Computed values

The (H_i + Sb_Ge) complex in Ge (at the measured lattice, charge 0, C3v symmetry, local vibrational mode: the highest of 2, mainly a stretch of Ge-H) was studied in r²SCAN (remark: the cell may be too small), where its harmonic vibrational wavenumber equals 1729 cm-1, its ω_harm (64-site cell, 1 k-point) equals 1732 cm-1 and its wavenumber ν̃ in the harmonic approximation for ²H on the defect's H site equals 1229 cm-1. The (H_i + V_Si) complex in zinc blende SiGe (an ordered alloy, charge 0, Cs symmetry, local vibrational mode: the 2nd highest of 3, a bend or wag of H across its bond to Ge) was studied in PBEsol at r2SCAN's lattice, where its ω_harm (64-site cell, 1 k-point) equals 520 cm-1. The (K_i + C_Si) complex in alpha-quartz SiO2 (charge +1, C1 symmetry, local vibrational mode: the 3rd highest of 4, in a phonon gap) was studied in PBEsol at r2SCAN's lattice (remark: its lab check passed, but had no case like this; may depend on the cell's size and k-points), where its harmonic vibrational wavenumber equals 908 cm-1. Within ωB97X-D3(BJ), gaseous PbF2⁻ (doublet, anion of: lead difluoride) is found to have a harmonic frequency ω_1 (of 3 modes, lowest first) of 138 cm-1, a harmonic frequency ω_2 (of 3 modes, lowest first) of 408 cm-1 and a harmonic frequency ω_3 (of 3 modes, lowest first) of 428 cm-1. The band of the antisymmetric Hf-Cl stretch of Cl bonded to Hf (2 modes per cell) at the reacting site after the step C-H* + HfCl4 → C-HfCl3* + HCl on H/diamond(111) (one H on each outermost C) (supercell cross-section 0.9 nm²) was studied in GGA-PBEsol (remark: the product may have lower forms), where its harmonic freq. (intensity-weighted avg.) equals 369 cm-1. gaseous COS⁺ (doublet, cation of: carbonyl sulfide) was studied in ωB97X-D3(BJ), where its harmonic frequency ω_1 (of 4 modes, lowest first) equals 418 cm-1, its harmonic frequency ω_2 (of 4 modes, lowest first) equals 477 cm-1, its harmonic frequency ω_3 (of 4 modes, lowest first) equals 726 cm-1 and its harmonic frequency ω_4 (of 4 modes, lowest first) equals 2211 cm-1. gaseous SiHCl2⁻ (singlet, anion of: dichlorosilyl radical) was studied in ωB97X-D3(BJ), where its harmonic frequency ω_1 (of 6 modes, lowest first) equals 157 cm-1, its harmonic frequency ω_2 (of 6 modes, lowest first) equals 385 cm-1, its harmonic frequency ω_3 (of 6 modes, lowest first) equals 411 cm-1, its harmonic frequency ω_4 (of 6 modes, lowest first) equals 766 cm-1, its harmonic frequency ω_5 (of 6 modes, lowest first) equals 768 cm-1 and its harmonic frequency ω_6 (of 6 modes, lowest first) equals 1974 cm-1. The band of the antisymmetric Si-Cl stretch of Cl bonded to Si (one mode per cell) at the reacting site after the step SiH2Cl2(g) → SiHCl2* + H* (at the two atoms of one dimer (bare Si and bare C)) on clean Si(001)-2×1 (2.4 nm² cell) was studied in GGA-PBEsol (remark: the product may have lower forms), where its ω_harm equals 548 cm-1. The band of the O-H stretch of hydrogen-bonded OH bonded to two Hf (the lower in wavenumber of 2 such; one mode per cell) at the reacting site after the step O-H* + WF6 → O-WF5* + HF on hydroxylated monoclinic HfO2(-111), with 2.3 terminal OH and 2.3 bridging OH per nm² (1.3 nm² cell) was studied in GGA-PBEsol (remark: such values missed their lab check in r2SCAN+rVV10; the product may have lower forms), where its ω_harm equals 2875 cm-1. C on O's site in β-Ga2O3 (C2/m) (charge -2, at a 4-fold site of O, Cs symmetry, local vibrational mode: the only one, mainly a stretch of Ga-C) was studied in PBEsol at r2SCAN's lattice (remark: its lab check passed, but had no case like this), where its harmonic vibrational wavenumber equals 900 cm-1. Within PBEsol at r2SCAN's lattice, the (Mg_Si + As_Si) complex in 4H-SiC (P6_3mc) (4H polytype, charge +1, Cs symmetry, local vibrational mode: the 3rd highest of 4, mostly of atoms other than the defect's Mg, in a phonon gap) (remark: its lab check passed, but had no case like this) is found to have a harmonic vibrational wavenumber of 650 cm-1. gaseous WOI2⁻ (doublet, anion of: diiodooxotungsten) was studied in ωB97X-D3(BJ), where its harmonic frequency ω_1 (of 6 modes, lowest first) equals 49 cm-1, its harmonic frequency ω_2 (of 6 modes, lowest first) equals 100 cm-1, its harmonic frequency ω_3 (of 6 modes, lowest first) equals 164 cm-1, its harmonic frequency ω_4 (of 6 modes, lowest first) equals 175 cm-1, its harmonic frequency ω_5 (of 6 modes, lowest first) equals 245 cm-1 and its harmonic frequency ω_6 (of 6 modes, lowest first) equals 1051 cm-1.